{"formula": "Mn4FeRu3Ni4Al4", "sg": "P-43m", "xc": "r²SCAN", "crystal density [g/cm^3]": 7.705, "⟨d_NN⟩ [Å]": 2.503, "unit cell dimension a [Å]": 5.834, "mean distance between the aluminum site and the 14 closest atoms [Å]": 2.694}
{"formula": "C4H8N2O2Se", "sg": "P-1, No. 2", "xc": "HSE06+D3", "crystal density [g/cm^3]": 1.925, "⟨d_NN⟩ [Å]": 1.168, "unit cell dimension a [Å]": 5.916, "length of lattice vector b [Å]": 7.122, "c [Å]": 8.667, "mean distance between the selenium site and the 2 closest atoms [Å]": 1.910}
{"formula": "CuS2C2O6H6", "sg": "P-1, No. 2", "xc": "r2SCAN+D3(BJ)", "crystal density [g/cm^3]": 2.241, "⟨d_NN⟩ [Å]": 1.311, "unit cell dimension a [Å]": 4.717, "length of lattice vector b [Å]": 4.868, "c [Å]": 9.572, "average distance from the H site to its first coordination shell [Å]": 1.089}
{"formula": "Pt2SbN3", "sg": "P21", "xc": "r²SCAN", "crystal density [g/cm^3]": 10.33, "⟨d_NN⟩ [Å]": 1.780, "unit cell dimension a [Å]": 5.858, "length of lattice vector b [Å]": 5.072, "c [Å]": 6.077, "conventional unit cell angle β [degrees]": 99.60}
{"formula": "Mo2Co4PtGeSi4", "sg": "I4mm", "xc": "GGA-PBEsol", "crystal density [g/cm^3]": 9.260, "⟨d_NN⟩ [Å]": 2.420, "unit cell dimension a [Å]": 3.948, "c [Å]": 18.58, "mean distance between the molybdenum site and the 13 closest atoms [Å]": 2.739}
{"formula": "Zr3TaMo8", "sg": "R3m, No. 160", "xc": "r²SCAN", "crystal density [g/cm^3]": 9.440, "⟨d_NN⟩ [Å]": 2.809, "unit cell dimension a [Å]": 5.335, "c [Å]": 26.17, "mean distance between the molybdenum site and the 6 closest atoms [Å]": 2.669}
{"formula": "LuSb2O4Cl", "sg": "P4/mmm, No. 123", "xc": "GGA-PBEsol", "crystal density [g/cm^3]": 7.196, "⟨d_NN⟩ [Å]": 2.305, "unit cell dimension a [Å]": 3.735, "c [Å]": 8.570, "mean distance between the lutetium site and the 8 closest atoms [Å]": 2.311}
{"formula": "Fe5Co2Pd", "sg": "I-4m2", "xc": "GGA-PBEsol", "remark": "doubtful: the cells may differ in a second way, such as a distortion that only some of them made, so their differences needn't come from the stated change", "crystal density [g/cm^3]": 9.030, "mean distance between the palladium site and the 12 closest atoms [Å]": 2.620}
{"formula": "NiPtAgCuTi4", "sg": "Pmm2, No. 25", "xc": "r²SCAN", "crystal density [g/cm^3]": 8.494, "⟨d_NN⟩ [Å]": 2.678, "unit cell dimension a [Å]": 3.826, "length of lattice vector b [Å]": 3.956, "c [Å]": 7.964, "mean distance between the titanium site and the 12 closest atoms [Å]": 2.801}
{"formula": "TiRh6Al5", "sg": "Cmmm, No. 65", "xc": "r²SCAN", "crystal density [g/cm^3]": 8.209, "⟨d_NN⟩ [Å]": 2.587, "unit cell dimension a [Å]": 4.230, "length of lattice vector b [Å]": 12.68, "c [Å]": 6.037, "average distance from the Rh site to its first coordination shell [Å]": 2.678}
{"formula": "Sc3RhNi2Ge3", "sg": "Amm2, No. 38", "xc": "r²SCAN", "crystal density [g/cm^3]": 6.721, "⟨d_NN⟩ [Å]": 2.563, "unit cell dimension a [Å]": 3.900, "length of lattice vector b [Å]": 11.09, "c [Å]": 6.548, "mean distance between the nickel site and the 12 closest atoms [Å]": 2.793}
{"formula": "Cu2SnO4", "sg": "C2/m, No. 12", "xc": "r²SCAN", "crystal density [g/cm^3]": 6.245, "⟨d_NN⟩ [Å]": 1.918, "unit cell dimension a [Å]": 11.25, "length of lattice vector b [Å]": 3.320, "c [Å]": 4.764, "conventional unit cell angle β [degrees]": 112.2}
{"formula": "Zr3NbN", "sg": "Pm-3m, No. 221", "xc": "r²SCAN", "crystal density [g/cm^3]": 6.934, "⟨d_NN⟩ [Å]": 2.437, "unit cell dimension a [Å]": 4.500, "mean distance between the zirconium site and the 2 closest atoms [Å]": 2.250}
{"formula": "CaGaPb", "sg": "P63/mmc, No. 194", "xc": "GGA-PBEsol", "crystal density [g/cm^3]": 6.774, "⟨d_NN⟩ [Å]": 2.918, "unit cell dimension a [Å]": 4.564, "c [Å]": 17.23, "mean distance between the lead site and the 3 closest atoms [Å]": 2.820}
{"formula": "MgZn5SiO8", "sg": "Immm, No. 71", "xc": "r²SCAN", "crystal density [g/cm^3]": 5.639, "⟨d_NN⟩ [Å]": 1.967, "unit cell dimension a [Å]": 5.943, "length of lattice vector b [Å]": 5.966, "c [Å]": 8.426, "mean distance between the magnesium site and the 6 closest atoms [Å]": 2.100}
{"formula": "Ge2Sn2TeSSe2", "sg": "Cm, No. 8", "xc": "rev-vdW-DF2", "crystal density [g/cm^3]": 5.588, "⟨d_NN⟩ [Å]": 2.666, "unit cell dimension a [Å]": 14.31, "length of lattice vector b [Å]": 4.112, "c [Å]": 8.621, "conventional unit cell angle β [degrees]": 124.9}
{"formula": "NbW3S4Te4", "sg": "Pm", "xc": "r2SCAN+D3(BJ)", "crystal density [g/cm^3]": 7.995, "⟨d_NN⟩ [Å]": 2.522, "unit cell dimension a [Å]": 5.838, "length of lattice vector b [Å]": 3.356, "c [Å]": 13.60, "conventional unit cell angle β [degrees]": 90.31}
{"formula": "HfFe4Cu", "sg": "F-43m, No. 216", "xc": "r²SCAN", "crystal density [g/cm^3]": 9.633, "⟨d_NN⟩ [Å]": 2.551, "unit cell dimension a [Å]": 6.846, "mean distance between the copper site and the 16 closest atoms [Å]": 2.871}
{"formula": "Hf3Fe2Ni", "sg": "I4/mmm, No. 139", "case": "I4/mmm chemical order, 67% hetero-pairs", "xc": "r²SCAN", "crystal density [g/cm^3]": 12.68, "⟨d_NN⟩ [Å]": 2.714, "unit cell dimension a [Å]": 4.420, "c [Å]": 18.93}
{"formula": "BaCuO6I", "sg": "P-31m, No. 162", "xc": "r²SCAN", "crystal density [g/cm^3]": 5.031, "⟨d_NN⟩ [Å]": 2.056, "unit cell dimension a [Å]": 5.382, "c [Å]": 11.15}
{"formula": "BaYCuTe2Se", "sg": "Cmc21, No. 36", "xc": "r²SCAN", "crystal density [g/cm^3]": 5.739, "⟨d_NN⟩ [Å]": 2.736, "unit cell dimension a [Å]": 4.322, "length of lattice vector b [Å]": 14.71, "c [Å]": 11.36, "mean distance between the yttrium site and the 6 closest atoms [Å]": 3.011}
{"formula": "K2GeClBr5", "sg": "I4mm, No. 107", "xc": "HSE", "crystal density [g/cm^3]": 3.420, "⟨d_NN⟩ [Å]": 2.703, "unit cell dimension a [Å]": 7.427, "c [Å]": 10.31, "mean distance between the potassium site and the 12 closest atoms [Å]": 3.695}
{"formula": "C6H6Ga2F2O4", "sg": "P-1, No. 2", "xc": "HSE06+D3", "crystal density [g/cm^3]": 2.456, "⟨d_NN⟩ [Å]": 1.209, "unit cell dimension a [Å]": 5.032, "length of lattice vector b [Å]": 5.132, "c [Å]": 8.705, "mean distance between the gallium site and the 2 closest atoms [Å]": 1.862}
{"formula": "TaCrSi3C5", "sg": "P3m1, No. 156", "xc": "r²SCAN", "crystal density [g/cm^3]": 5.527, "⟨d_NN⟩ [Å]": 1.924, "unit cell dimension a [Å]": 3.156, "c [Å]": 13.14, "mean distance between the chromium site and the 4 closest atoms [Å]": 1.964}